DFT results

Within HSE06, wurtzite GaN with 6.25% Ca on the cation sublattice compensated by V_N on 2.08% of N sites (stress-free, one quasi-random Ga45Ca3N47 cell) (remark: not checked against measurements) is found to have an open-circuit LA velocity along c, vL^D of 7.70 km s⁻¹.
Ag_Ge in diamond-cubic germanium was studied in G0W0@r²SCAN + r²SCAN relaxation energies (remark: an unsure finite-size correction; spin-orbit coupling matters here, and is left out; less sure for a partly filled d or f shell; a charge may not be stable; not converged with the cell's size; not checked against measurements), where its (-1/-2) level relative to the valence band maximum equals 0.72 eV. Experimentally, Ge (Fd-3m) has a defect level below the conduction band of 0.28 eV (for Ag, acceptor, second of three levels).
Within optB88-vdW//rev-vdW-DF2, NHN(a) → NH(a) + N(a) on the Ru(10-15) facet (remark: not checked against measurements) is found to have a reaction energy with each species adsorbed separately of -1.24 eV.
Within r2SCAN, a free-standing [2-1-10] nanowire (d = 1.54 nm) of tungsten carbide (space group P-6m2) (52 atoms per repeat, as W26C26) (remark: magnetic here, unlike the bulk, perhaps spuriously; functionals differ widely on its moments; its moments gain little, and may vanish with more k-points) is found to have a highest atom-resolved magnetic moment of 0.28 μB, a minimum atomic magnetic moment m_min (negative when opposite to the largest moment) of -0.17 μB and a sum of local magnetic moments per 52-atom cell of 0.37 μB.
C on O's site in monoclinic HfO2 (space group P21/c) (on the O site with 3 Hf neighbours at a mean 2.08 Å, net spin 1 μB at charge +5 and 0 μB at charge +4) was studied in DD-r²SCAN (remark: it has rearranged away from the named sites; one charge is never the lowest (negative U); one vibration describes it poorly; from an extrapolated curve; such values missed their lab check), where its dimensionless Huang–Rhys coupling constant S for the defect relaxing in charge state +5 from its charge +4 geometry equals 65.
H₂(ads) → 2 H(ads) on Mo(321) covered with 5.4 SiCl nm⁻² (1.11 nm² cell) was studied in harmonic transition-state theory on r²SCAN+rVV10//rev-vdW-DF2 (remark: the same calculation in rev-vdW-DF2 missed its lab check on clean surfaces' barriers; the layer is metastable), where its log10 of the reactive sticking coefficient at 300 °C, neglecting site blocking by the layer equals 0.0.
acac adsorbed on Al/Ir-terminated IrAl(110) (acac: acetylacetonate) was studied in rev-vdW-DF2, where its Bader net charge Q_ads equals -1.30 e, its work function change upon adsorption at one adsorbate per 1.02 nm² equals -0.91 eV and its upper end of the adsorbate's harmonic vibrational spectrum equals 3044 1/cm.
Ta_Si in zinc blende Si₀.₅Ge₀.₅ (an ordered alloy, charge +1) was studied in r2SCAN (remark: such values missed their lab check; one k-point can split like atoms by about 0.3 eV), where its initial-state chemical shift of the Ge 2p binding energy with respect to the defect-free host, averaged over 2 atoms located 5.5 Å from the center of the defect equals 0.51 eV.
gaseous RuFCl2 (name: dichlorofluororuthenium) was studied in ωB97X-D3(BJ), where its lowest Hirshfeld spin population among the chlorine atoms equals 0.20 and its maximum Hirshfeld spin population on a single Cl atom equals 0.22.
Within r2SCAN, a Ga atom (bonded to 4 O at 1.86 to 1.88 Å) in amorphous phase of In-Ga-Zn-O with 1:3:6 cation stoichiometry (defect-free, quenched sample 4) (remark: such values missed their lab check; a learned potential made the glass) is found to have a ⁷¹Ga quadrupolar coupling constant C_Q of -8.4 MHz and an EFG tensor asymmetry of 0.52.
An Al atom (bonded to 4 O at 1.75 to 1.96 Å and 1 As at 2.53 Å; 1.7 Å into the amorphous Al2O3 from the interface) in a stack of Al₂O₃-on-In₀.₅Ga₀.₅As heterostructure with (110) substrate orientation was studied in HSE06 (remark: one small model of the interface; the alloy is an ordered stand-in), where its ground-state IAO charge of Al equals 1.14 e.
Within scalar-relativistic r²SCAN, an isolated He⁰–Ir⁰ atom pair (lowest electronic state found, spin-unrestricted) is found to have a S² expectation value at an internuclear distance of 0.8 Å of 0.75, a S² expectation value at an internuclear distance of 0.9 Å of 0.75, a S² expectation value at an internuclear distance of 1 Å of 0.76, a S² expectation value at an internuclear distance of 1.1 Å of 0.76, a S² expectation value at an internuclear distance of 1.2 Å of 0.76 and a S² expectation value at an internuclear distance of 1.3 Å of 0.77.